Simulation summary

r2SCAN+D4 run on La₂O₃ (lanthanum sesquioxide) (P3̄m1, #164), (101̄0) in-plane biaxial strain of -2.4% finished: E(ε) − E(0) = 7.868 meV atom⁻¹, mean in-plane stress σ∥ (positive = tensile) = -3.316 GPa
GFN1-xTB (tight binding) run on SiC (carborundum) (P3m1, #156), (0001) in-plane biaxial strain of +0.75% finished: E(ε) − E(0) = 1.927 meV atom⁻¹, mean in-plane stress σ∥ (positive = tensile) = 3.599 GPa
SevenNet-l3i5 (machine-learned potential) run on ZnMnTe₂ (Pmmm, #47), (010) in-plane biaxial strain of +2.25% finished: E(ε) − E(0) = 6.327 meV atom⁻¹, mean in-plane stress σ∥ (positive = tensile) = 1.864 GPa
DFT (LDA) run on Hg₆S₂Se₃Te (P3m1, #156), (0001) in-plane biaxial strain of +2% finished: E(ε) − E(0) = 6.123 meV atom⁻¹, mean in-plane stress σ∥ (positive = tensile) = 1.754 GPa
PBE+SOC run on Cd₂SeTe (P4̄m2, #115), (001) in-plane biaxial strain of -2.4% finished: E(ε) − E(0) = 4.471 meV atom⁻¹, mean in-plane stress σ∥ (positive = tensile) = -0.933 GPa
MACE-MPA-0 (machine-learned potential) run on LaLuAl2O6 (I-42m), +3% biaxial strain in the (001) plane, other dimensions held finished: E(ε) − E(0) = 22.40 meV atom⁻¹, mean in-plane stress σ∥ (positive = tensile) = 10.45 GPa
GFN1-xTB (tight binding) run on rock-salt TiN (Fm-3m), +2.4% biaxial strain in the (001) plane finished: E(ε) − E(0) = 13.19 meV atom⁻¹, mean in-plane stress σ∥ (positive = tensile) = 8.114 GPa
DFT-PBEsol run on MgCd₂SeTe₂ (P3m1, #156), under uniaxial strain of -2.4% in the [11̄00] direction, other dimensions fixed finished: E(ε) − E(0) = 4.243 meV atom⁻¹, σ_uniaxial (tensile > 0) = -1.645 GPa